- NaLiHgO2 (space group P4/nmm), (201) surface: r2SCAN surface energy γ 0.18 J m-2
- MnFe$_2$Ru(221) surface (space group No. 123): r2SCAN surface energy γ 2.49 J m-2
- Hf$_4$VC$_3$S$_2$(10-14) surface (space group No. 164): PBEsol surface energy γ 1.64 J m-2
- BeB$_4$O$_6$(OH)$_2$(100) surface (space group No. 4): r2SCAN surface energy γ 0.47 J m-2
- Ba$_3$Mn$_2$Cu$_4$As$_2$Te$_4$(105) surface (space group No. 139): r2SCAN+rVV10 surface energy γ 0.63 J m-2
- Be$_6$SiP$_2$S(114) surface (space group No. 115): r2SCAN+rVV10 surface energy γ 0.93 J m-2
- ZrMnPd$_6$(112) surface (space group No. 123): r2SCAN surface energy γ 1.66 J m-2
- Mo$_2$NiB$_2$ (molybdenum nickel boride) (space group No. 127), (211)-oriented surface, ISPIN = 1: r2SCAN surface energy γ 3.07 J m-2
- LiTlBr$_4$(001) surface (space group No. 14): r2SCAN+rVV10 surface energy γ 0.15 J m-2
- MnFe$_2$PtB$_2$(114) surface (space group No. 109): r2SCAN surface energy γ 1.97 J m-2
- MoMn (space group Fd-3m), (211) surface: PBEsol surface energy γ 3.16 J m-2
- Mn2CoAl (space group P42/mnm), (310) surface: r2SCAN surface energy γ 2.19 J m-2